First-principles data

crystal & space group & case & method & remark & result \\
\hline
alpha-Al2O3 & - & antimony substitutional on aluminum, isotropic average, with 1e20 neutral defects per cm³ & r²SCAN + T-matrix and Boltzmann transport & this method missed its lab check; may not be converged in the phonon mesh & κ_L at 200 K 41.9 W/(m K); κ_L at 400 K 20.3 W/(m K); κ_L at 600 K 14.1 W/(m K) \\
SiO2 on the {0001} faces of 4H-SiC (structural model 3) & - & Si atom (bonded to 3 C at 2.00 to 2.02 Å; 0.0 Å from the defect's centre; 0.4 Å into the 4H-SiC from the interface at the Si face (0001) of 4H-SiC) at a Si dangling bond (backed by three C) (charge -1; 0.4 Å into the 4H-SiC from the interface at the Si face (0001) of 4H-SiC) in a stack & r²SCAN ΔSCF on HSE06 geometries & atoms' shifts narrowly missed their lab check; one small model of the interface; the frozen core made Si's shifts 12% too large in test molecules & Si 2p XPS peak shift toward higher binding energy relative to the mean line inside defect-free 4H-SiC -2.18 eV \\
reaction TiCp2* + H* → Ti(Cp)* + CpH* on Si-terminated C54-TiSi2(111) & - & - & RPBE//rev-vdW-DF2 & this method puts whole depositions too far uphill & ΔE_r (each adsorbed species calculated separately) -0.45 eV \\
orthorhombic nickel silicide (Ni2Si) & Pnma, orthorhombic & 0.2 at.% Ni-rich & PBEsol + transition-state theory with r²SCAN vibrations & the same calculation in r2SCAN missed its lab check on diffusion in compounds; a lower path may exist & diffusion activation energy Q in the c direction at 300 °C for net transport of entire formula units (not tracer diffusion) 2.72 eV; log10 D_c of whole formula units (D_c in cm²/s, net transport along c, not tracer) at 100 °C -38.9; log10 D_c of whole formula units (D_c in cm²/s, net transport along c, not tracer) at 300 °C -26.1; log10 D_c of whole formula units (D_c in cm²/s, net transport along c, not tracer) at 400 °C -22.5 \\